[r2SCAN] CuCa3Ge3 [C2/m]: calcium 3d density of states at the Fermi energy per eV per calcium atom = 0.18, copper 3d density of states at the Fermi energy per eV per copper atom = 0.12, germanium 4s density of states at the Fermi energy per eV per germanium atom = 0.011, germanium 4p density of states at the Fermi energy per eV per germanium atom = 0.29
[r2SCAN] Al2AuY [Cmcm]: yttrium 4d density of states at the Fermi energy per eV per yttrium atom = 0.50, gold 5d density of states at the Fermi energy per eV per gold atom = 0.064, aluminum 3p density of states at the Fermi energy per eV per aluminum atom = 0.17
[r2SCAN] RhYCa2O6 [P2_1/c]: calcium 3d density of states at the Fermi energy per eV per calcium atom = 0.044, yttrium 4d density of states at the Fermi energy per eV per yttrium atom = 0.073, rhodium 4d density of states at the Fermi energy per eV per rhodium atom = 1.96, oxygen 2p density of states at the Fermi energy per eV per oxygen atom = 0.26
[r2SCAN] Zr3CoS6 [R-3]: cobalt 3d density of states at the Fermi energy per eV per cobalt atom = 0.34, zirconium 4d density of states at the Fermi energy per eV per zirconium atom = 0.75, sulfur 3p density of states at the Fermi energy per eV per sulfur atom = 0.096
[r²SCAN+rVV10] VNb2TaTe8 [R3m]: tantalum 5d density of states at the Fermi energy per eV per tantalum atom = 0.93, niobium 4d density of states at the Fermi energy per eV per niobium atom = 0.77, vanadium 3d density of states at the Fermi energy per eV per vanadium atom = 0.65, tellurium 5s density of states at the Fermi energy per eV per tellurium atom = 0.008, tellurium 5p density of states at the Fermi energy per eV per tellurium atom = 0.15
[r2SCAN] Ga9Rh2Mg3 [Immm]: rhodium 4d density of states at the Fermi energy per eV per rhodium atom = 0.47, gallium 4s density of states at the Fermi energy per eV per gallium atom = 0.040, gallium 4p density of states at the Fermi energy per eV per gallium atom = 0.24
[r2SCAN] EuZn2Ge2 [I4/mmm]: europium 5d density of states at the Fermi energy per eV per europium atom = 0.36, europium 4f density of states at the Fermi energy per eV per europium atom = 0.25, zinc 3d density of states at the Fermi energy per eV per zinc atom = 0.011, germanium 4s density of states at the Fermi energy per eV per germanium atom = 0.067, germanium 4p density of states at the Fermi energy per eV per germanium atom = 0.22
[r2SCAN] Cu3PtHf2 [P4mm]: hafnium 5d density of states at the Fermi energy per eV per hafnium atom = 0.55, platinum 5d density of states at the Fermi energy per eV per platinum atom = 0.13, copper 3d density of states at the Fermi energy per eV per copper atom = 0.057
[r2SCAN] Ti2MnNiPt2Ga2 [P-4m2]: titanium 3d density of states at the Fermi energy per eV per titanium atom = 0.96, manganese 3d density of states at the Fermi energy per eV per manganese atom = 0.86, nickel 3d density of states at the Fermi energy per eV per nickel atom = 0.51, platinum 5d density of states at the Fermi energy per eV per platinum atom = 0.31, gallium 4s density of states at the Fermi energy per eV per gallium atom = 0.028, gallium 4p density of states at the Fermi energy per eV per gallium atom = 0.26
[r2SCAN] ZrFeNiSi2 [I-4m2]: zirconium 4d density of states at the Fermi energy per eV per zirconium atom = 0.68, iron 3d density of states at the Fermi energy per eV per iron atom = 0.73, nickel 3d density of states at the Fermi energy per eV per nickel atom = 0.39, silicon 3p density of states at the Fermi energy per eV per silicon atom = 0.14
[r2SCAN] PdCaGe3 [P2/m]: calcium 3d density of states at the Fermi energy per eV per calcium atom = 0.24, palladium 4d density of states at the Fermi energy per eV per palladium atom = 0.17, germanium 4s density of states at the Fermi energy per eV per germanium atom = 0.034, germanium 4p density of states at the Fermi energy per eV per germanium atom = 0.27
[r2SCAN] Zn12Ni5Ca2 [R-3m]: calcium 3d density of states at the Fermi energy per eV per calcium atom = 0.55, nickel 3d density of states at the Fermi energy per eV per nickel atom = 0.71, zinc 3d density of states at the Fermi energy per eV per zinc atom = 0.010
[r2SCAN] Sn2InRh2NiLa3 [Amm2]: lanthanum 5d density of states at the Fermi energy per eV per lanthanum atom = 0.73, lanthanum 4f density of states at the Fermi energy per eV per lanthanum atom = 0.099, nickel 3d density of states at the Fermi energy per eV per nickel atom = 0.64, rhodium 4d density of states at the Fermi energy per eV per rhodium atom = 0.46, indium 5s density of states at the Fermi energy per eV per indium atom = 0.035, indium 5p density of states at the Fermi energy per eV per indium atom = 0.69
[r2SCAN] MgZrAs [P4/nmm]: zirconium 4d density of states at the Fermi energy per eV per zirconium atom = 0.99, arsenic 4s density of states at the Fermi energy per eV per arsenic atom = 0.010, arsenic 4p density of states at the Fermi energy per eV per arsenic atom = 0.16
[r2SCAN] Au6Cu5V [Immm]: vanadium 3d density of states at the Fermi energy per eV per vanadium atom = 1.19, copper 3d density of states at the Fermi energy per eV per copper atom = 0.094, gold 5d density of states at the Fermi energy per eV per gold atom = 0.083
[r2SCAN] Pd6CrTi [P4/mmm]: titanium 3d density of states at the Fermi energy per eV per titanium atom = 0.99, chromium 3d density of states at the Fermi energy per eV per chromium atom = 1.40, palladium 4d density of states at the Fermi energy per eV per palladium atom = 0.63
[r2SCAN] Zn11YGe [C2/m]: yttrium 4d density of states at the Fermi energy per eV per yttrium atom = 0.60, zinc 3d density of states at the Fermi energy per eV per zinc atom = 0.007, germanium 4s density of states at the Fermi energy per eV per germanium atom = 0.070, germanium 4p density of states at the Fermi energy per eV per germanium atom = 0.23
[r2SCAN] Sc2Ta3Ge4 [P21/c]: scandium 3d density of states at the Fermi energy per eV per scandium atom = 0.48, tantalum 5d density of states at the Fermi energy per eV per tantalum atom = 0.63, germanium 4s density of states at the Fermi energy per eV per germanium atom = 0.006, germanium 4p density of states at the Fermi energy per eV per germanium atom = 0.10
[r2SCAN] AlPd4Ca2Ge3 [P-4m2]: calcium 3d density of states at the Fermi energy per eV per calcium atom = 0.41, palladium 4d density of states at the Fermi energy per eV per palladium atom = 0.30, aluminum 3p density of states at the Fermi energy per eV per aluminum atom = 0.48, germanium 4s density of states at the Fermi energy per eV per germanium atom = 0.038, germanium 4p density of states at the Fermi energy per eV per germanium atom = 0.57
[r2SCAN] Cu8Zn3Si [P1]: copper 3d density of states at the Fermi energy per eV per copper atom = 0.080, zinc 3d density of states at the Fermi energy per eV per zinc atom = 0.007, silicon 3p density of states at the Fermi energy per eV per silicon atom = 0.41
[r2SCAN] Sn2ZrSc3 [Cmmm]: scandium 3d density of states at the Fermi energy per eV per scandium atom = 0.68, zirconium 4d density of states at the Fermi energy per eV per zirconium atom = 0.87, tin 5s density of states at the Fermi energy per eV per tin atom = 0.005, tin 5p density of states at the Fermi energy per eV per tin atom = 0.11
[r2SCAN] Fe6B2P [Immm]: iron 3d density of states at the Fermi energy per eV per iron atom = 0.63, boron 2p density of states at the Fermi energy per eV per boron atom = 0.17, phosphorus 3p density of states at the Fermi energy per eV per phosphorus atom = 0.23
[r2SCAN] ZnNiCoY2 [Imm2]: yttrium 4d density of states at the Fermi energy per eV per yttrium atom = 0.59, cobalt 3d density of states at the Fermi energy per eV per cobalt atom = 0.51, nickel 3d density of states at the Fermi energy per eV per nickel atom = 0.28, zinc 3d density of states at the Fermi energy per eV per zinc atom = 0.009
[r2SCAN] InCuIr2B [P4/mmm]: iridium 5d density of states at the Fermi energy per eV per iridium atom = 0.23, copper 3d density of states at the Fermi energy per eV per copper atom = 0.072, indium 5s density of states at the Fermi energy per eV per indium atom = 0.023, indium 5p density of states at the Fermi energy per eV per indium atom = 0.15, boron 2p density of states at the Fermi energy per eV per boron atom = 0.10
[r2SCAN] Bi2Pd9Hf [P4/mmm]: hafnium 5d density of states at the Fermi energy per eV per hafnium atom = 0.45, palladium 4d density of states at the Fermi energy per eV per palladium atom = 0.42, bismuth 6s density of states at the Fermi energy per eV per bismuth atom = 0.054, bismuth 6p density of states at the Fermi energy per eV per bismuth atom = 1.17
[r2SCAN] Al12PdCa16 [Cm]: calcium 3d density of states at the Fermi energy per eV per calcium atom = 0.40, palladium 4d density of states at the Fermi energy per eV per palladium atom = 0.073, aluminum 3p density of states at the Fermi energy per eV per aluminum atom = 0.26
[r2SCAN] Rh6NiCr3 [P2_1/m]: chromium 3d density of states at the Fermi energy per eV per chromium atom = 0.86, nickel 3d density of states at the Fermi energy per eV per nickel atom = 1.11, rhodium 4d density of states at the Fermi energy per eV per rhodium atom = 0.80
[r2SCAN] Sn4Au3MgSr2 [P-4m2]: strontium 4d density of states at the Fermi energy per eV per strontium atom = 0.26, gold 5d density of states at the Fermi energy per eV per gold atom = 0.10, tin 5s density of states at the Fermi energy per eV per tin atom = 0.052, tin 5p density of states at the Fermi energy per eV per tin atom = 0.53
[r2SCAN] Ga2InMg5 [Imm2]: indium 5s density of states at the Fermi energy per eV per indium atom = 0.087, indium 5p density of states at the Fermi energy per eV per indium atom = 0.55, gallium 4s density of states at the Fermi energy per eV per gallium atom = 0.079, gallium 4p density of states at the Fermi energy per eV per gallium atom = 0.51
[r2SCAN] PtBaAs2 [Cmcm]: barium 5d density of states at the Fermi energy per eV per barium atom = 0.16, platinum 5d density of states at the Fermi energy per eV per platinum atom = 0.29, arsenic 4s density of states at the Fermi energy per eV per arsenic atom = 0.035, arsenic 4p density of states at the Fermi energy per eV per arsenic atom = 0.33
[r2SCAN] Ir2La3Si4 [C2/m]: lanthanum 5d density of states at the Fermi energy per eV per lanthanum atom = 0.50, lanthanum 4f density of states at the Fermi energy per eV per lanthanum atom = 0.076, iridium 5d density of states at the Fermi energy per eV per iridium atom = 0.25, silicon 3p density of states at the Fermi energy per eV per silicon atom = 0.15
[r2SCAN] GaZrMg2 [P4/mmm]: zirconium 4d density of states at the Fermi energy per eV per zirconium atom = 1.21, gallium 4s density of states at the Fermi energy per eV per gallium atom = 0.003, gallium 4p density of states at the Fermi energy per eV per gallium atom = 0.19